Task: estimate the HSE06 result for triclinic AlGa3PAs2Sb (P1, triclinic).
Answer: theoretical density 4.735 g/cm³, avg. NN distance r_NN 2.442 angstrom, a-axis length 5.740 angstrom, lattice constant b 5.740 angstrom, unit cell dimension c 7.023 angstrom and mean interatomic distance between gallium and its 4 nearest neighbouring atoms 2.487 angstrom

Q: What does r2SCAN give for orthorhombic Ta2Ti2Mo5 (Fmm2, orthorhombic)?
A: The theoretical density is 10.65 g/cm³, the avg. NN distance r_NN is 2.687 angstrom, the a-axis length is 4.565 angstrom, the lattice constant b is 13.43 angstrom, the unit cell dimension c is 9.543 angstrom and the mean interatomic distance between titanium and its 14 nearest neighbouring atoms is 2.959 angstrom.

Task: estimate the r2SCAN result for trigonal Zn3Se2Te (P31m, trigonal).
Answer: theoretical density 5.413 g/cm³, avg. NN distance r_NN 2.484 angstrom, a-axis length 7.111 angstrom, unit cell dimension c 6.749 angstrom and mean interatomic distance between zinc and its 4 nearest neighbouring atoms 2.522 angstrom

Q: What does r2SCAN give for rhombohedral NaLiWO4 (R3, rhombohedral)?
A: The theoretical density is 4.206 g/cm³, the avg. NN distance r_NN is 1.867 angstrom, the a-axis length is 15.02 angstrom, the unit cell dimension c is 10.11 angstrom, the mean interatomic distance between lithium and its 4 nearest neighbouring atoms is 1.958 angstrom and the mean interatomic distance between sodium and its 4 nearest neighbouring atoms is 2.290 angstrom.